We ran HSE06 hybrid DFT on CsSbSr [P4/nmm, #129] and found that its mean electron effective mass is 0.23 m_e.

We ran LDA (VWN) on BaSrSO [I-4m2] and found that its mean electron effective mass is 0.47 m_e.

We ran DFT (PBEsol) on ordered Y3Ta0.5Nb0.5O7 [C2, #5] and found that its mean electron effective mass is 1.24 m_e.

When Ca5MgS5Te [Cm, #8] is calculated with r2SCAN meta-GGA (remark: doubtful), the mean electron effective mass is 0.44 m_e.

When MgSSe3Ta2 [Pmn21, #31] is calculated with r2SCAN meta-GGA, the mean electron effective mass is 0.59 m_e.

We ran vdW-DF-cx on N3WY [C2/m, #12] and found that its mean electron effective mass is 0.40 m_e.

When Sn2Ge2S3Se5 [Pm] is calculated with r²SCAN+rVV10, the mean electron effective mass is 0.45 m_e.

When Br3ClGaOTa [P1, #1] is calculated with r²SCAN+rVV10 (remark: doubtful), the mean electron effective mass is 0.90 m_e.